B3LYP-D4/C-PCM with no outer waters predicts that the neutral complex [VF(OH)2(H2O)3] in water (triplet state, octahedral geometry) has a maximum harmonic vibrational wavenumber of 3837 cm⁻¹.
B3LYP-D4/C-PCM with no outer waters predicts that the neutral complex [NbO(C10H13N2O8)(H2O)] in water (distorted pentagonal bipyramidal, singlet, ligand bound by 2 amine N and 3 carboxyl O, protonated at carboxyl O; ligand, in any protonation state: ethylenediaminetetraacetate) has a maximum harmonic vibrational wavenumber of 3801 cm⁻¹.
B3LYP-D4/C-PCM with no outer waters predicts that [MoO3(C6H5O)(OH)]2- in aqueous media (distorted trigonal bipyramidal, singlet, ligand bound by 1 phenolic O; ligand, in any protonation state: phenolate) has a maximum harmonic vibrational wavenumber of 3730 cm⁻¹.
B3LYP-D4/C-PCM with no outer waters predicts that the triply charged cation [Fe(C3H4N2)3(H2O)3]³⁺ in water (octahedral, sextet, ligand bound by 3 ring N, protonated at ring N ×3; ligand, in any protonation state: imidazole) has a maximum harmonic vibrational wavenumber of 3810 cm⁻¹.
B3LYP-D4/C-PCM with no outer waters predicts that [WO2(C2H2O3)(OH)2]2- in aqueous media (distorted octahedral, singlet, ligand bound by 1 alcohol O and 1 carboxyl O; ligand, in any protonation state: glycolate) has a maximum harmonic vibrational wavenumber of 3806 cm⁻¹.
B3LYP-D4/C-PCM with no outer waters predicts that aqueous [TaOF2(OH)2(H2O)]⁻ (distorted octahedral, singlet) has a maximum harmonic vibrational wavenumber of 3829 cm⁻¹.
B3LYP-D4/C-PCM with no outer waters predicts that aqueous [Fe(C10H12N2O8)(OH)]²⁻ (distorted pentagonal bipyramidal, sextet, ligand bound by 2 amine N and 4 carboxyl O; ligand, in any protonation state: ethylenediaminetetraacetate) has a maximum harmonic vibrational wavenumber of 3798 cm⁻¹.
B3LYP-D4/C-PCM with no outer waters gives [Bi(C4H5O6)(H2O)7]²⁺(aq) (square antiprismatic, singlet, ligand bound by 1 carboxyl O, protonated at alcohol O ×2 and carboxyl O; ligand, in any protonation state: L-tartrate) a maximum harmonic vibrational wavenumber of 3827 cm⁻¹.
B3LYP-D4/C-PCM with no outer waters gives the aqueous [Ge(H3SiO4)2(OH)3]⁻ ion (trigonal bipyramidal, singlet, ligand bound by 2 O, protonated at O ×6; ligand, in any protonation state: silicate) a maximum harmonic vibrational wavenumber of 3815 cm⁻¹.
B3LYP-D4/C-PCM with no outer waters predicts that the neutral complex [Ag(C2HO4)(H2O)2] in water (distorted T-shaped, singlet, ligand bound by 1 carboxyl O, protonated at carboxyl O; ligand, in any protonation state: oxalate) has a maximum harmonic vibrational wavenumber of 3823 cm⁻¹.
B3LYP-D4/C-PCM with no outer waters predicts that the neutral complex [VF2(OH)(H2O)3] in water (triplet state, octahedral geometry) has a maximum harmonic vibrational wavenumber of 3835 cm⁻¹.
B3LYP-D4/C-PCM with no outer waters predicts that aqueous-phase [Sn(C2H7O7P2)(H2O)4]+ (roughly square pyramidal, singlet, ligand bound by 1 phosphoryl O, protonated at alcohol O and phosphoryl O ×3; ligand, in any protonation state: 1-hydroxyethane-1,1-diphosphonate) has a maximum harmonic vibrational wavenumber of 3837 cm⁻¹.
B3LYP-D4/C-PCM with no outer waters gives [TiCl4(OH)(H2O)]2- in aqueous media (geometry: octahedral, multiplicity: 2) a maximum harmonic vibrational wavenumber of 3791 cm⁻¹.
B3LYP-D4/C-PCM with no outer waters gives the neutral complex [Sn(C3H2O4)2(H2O)2] in water (octahedral, singlet, ligand bound by 4 carboxyl O; ligand, in any protonation state: malonate) a maximum harmonic vibrational wavenumber of 3762 cm⁻¹.
B3LYP-D4/C-PCM with no outer waters gives aqueous-phase [VO(C2H4NO2)(H2O)3]+ (distorted octahedral, doublet, ligand bound by 1 amine N and 1 carboxyl O; ligand, in any protonation state: glycinate) a maximum harmonic vibrational wavenumber of 3828 cm⁻¹.
B3LYP-D4/C-PCM with no outer waters gives [Cu(C10H8N2)(H2O)4]²⁺(aq) (octahedral, doublet, ligand bound by 2 ring N; ligand, in any protonation state: 2,2′-bipyridine) a maximum harmonic vibrational wavenumber of 3842 cm⁻¹.
B3LYP-D4/C-PCM with no outer waters predicts that the aqueous [CeF3(OH)(H2O)2]⁻ ion (roughly octahedral, doublet) has a maximum harmonic vibrational wavenumber of 3825 cm⁻¹.